Simulation summary

Task: estimate the r2SCAN+rVV10 result for Hf(NMe2)4 adsorbed on a free monolayer of WSe2 (molecular adsorbate, areal density 0.66 nm⁻²).
Answer: min. nonbonded d(H···Se), H in adsorbate, Se in surface 2.84 Å